1. monoclinic hafnium dioxide, hafnium-site niobium paired with hafnium-site indium, charge -1, spin 1/2, about C1 symmetry, nucleus: Hf with 7 O at 2.05 to 2.25 Å, 3.3 Å from the atom with the most spin: hybrid DFT (HSE06) (remark: hardly checked against measurements for such a metal; the isotropic part lacks core polarization) isotropic hyperfine coupling constant of ¹⁷⁷Hf 9.36 MHz, dipolar ¹⁷⁷Hf hyperfine coupling constant T (A∥ = a_iso + 2T) 0.25 MHz
2. HfZrO4 (space group Pc), F on O's site next to Ti on Hf's site, polar orthorhombic phase, Hf and Zr in alternate (001) planes, charge 0, spin 1/2, on the O site with 2 Hf and 1 Zr at a mean 2.11 Å, about C1 symmetry, nucleus: Hf with 7 O at 2.02 to 2.29 Å, 3.72 Å from the atom with the most spin: r2SCAN on HSE06 geometries (remark: hardly checked against measurements for such a metal; the isotropic part lacks core polarization) isotropic hyperfine coupling constant of ¹⁷⁷Hf -1.26 MHz, dipolar ¹⁷⁷Hf hyperfine coupling constant T (A∥ = a_iso + 2T) -0.11 MHz